Calculated properties

| formula | symmetry | case | theory | W_adh with Ag(111) (DFT, r²SCAN) [J m⁻²] |
|---|---|---|---|---|
| PbYTaO6 | P21/c | partner: Ag(111) | r²SCAN | 1.59 |